{"compound": "amorphous InGaZnO4 of low density (4.75 g/cm³)", "system": "O atom (neighbours Ga at 1.84 Å (which has 4 O), Ga at 1.96 Å (4 O), In at 2.08 Å (4 O)), defect-free, quenched sample 6, 1 eV broadening, energy scale calibrated to ZnO's measured peak", "method": "r²SCAN with half a core hole", "remark": "not checked against measurements; a learned potential made the glass", "peak absorption cross section at the oxygen K edge (1st peak out of 4) [Mb]": 0.92, "peak absorption cross section at the oxygen K edge (2nd peak out of 4) [Mb]": 1.03, "absolute height of the 3rd of 4 oxygen K-edge absorption peaks [Mb]": 1.11, "O K-edge absorption cross section at the 4th of 4 peaks [Mb]": 0.47}